{"formula": "germanium", "case": "Ge self-interstitial, at the measured lattice, charge +1, spin 1/2, about Cs symmetry, nucleus: Ge with 5 Ge at 2.41 to 2.82 Å, 5.13 Å from the atom with the most spin", "xc": "PBEsol on HSE06 geometries", "remark": "this charge is never the stable one; the isotropic part lacks core polarization", "isotropic ⁷³Ge hyperfine coupling a [MHz]": -14.9, "axial ⁷³Ge hyperfine coupling b (A∥ = a + 2b) [MHz]": -1.84}
{"formula": "zinc-blende SiGe", "sg": "F-43m", "case": "interstitial Si, an ordered alloy, charge +1, spin 1/2, about C1 symmetry, nucleus: Ge with 3 Si at 2.37 to 2.44 Å and 1 Ge at 2.49 Å, 3.5 Å from the atom with the most spin", "xc": "r2SCAN on HSE06 geometries", "remark": "this charge is never the stable one; sensitive to the k-mesh; the isotropic part lacks core polarization", "isotropic ⁷³Ge hyperfine coupling a [MHz]": -21.6, "axial ⁷³Ge hyperfine coupling b (A∥ = a + 2b) [MHz]": -6.21}
{"formula": "alpha-quartz GeO2", "sg": "P3121", "case": "N on O's site, charge +1, spin 1, about C1 symmetry, nucleus: Ge with 3 O at 1.71 to 1.72 Å and 1 N at 1.95 Å, 1.95 Å from the atom with the most spin", "xc": "DD-PBE0 on HSE06 geometries", "remark": "a lower, rearranged state exists; the isotropic part lacks core polarization", "isotropic ⁷³Ge hyperfine coupling a [MHz]": 8.12, "axial ⁷³Ge hyperfine coupling b (A∥ = a + 2b) [MHz]": 0.27}